Computed values

DD-RSH-CAM gives As on O's site in HfSiO4 (space group I41/amd) a closest arsenic–silicon distance, charge state 0 of 2.11 Å, an arsenic displacement from the lattice site in the 0 charge state of 0.25 Å, a closest arsenic–silicon distance, charge state -1 of 2.08 Å and an arsenic displacement from the lattice site in the -1 charge state of 0.61 Å.